First-principles data

Formula	Method	Hirshfeld partial charge on the Ru atom of the first reactant [e]	Bond distance d(Br–H) (reactant 2, reacting bond) [angstrom]	Br-H Mayer BO (reacting bond, reactant 2)	Hirshfeld charge of the bromine atom in the second reactant [e]
oxidative addition reaction Ru(CH2CHCHCH2)(CO)2 + HBr → RuH(CH2CHCHCH2)Br(CO)2 in the gas phase	ωB97X-D3(BJ)	0.31	1.42	0.99	-0.10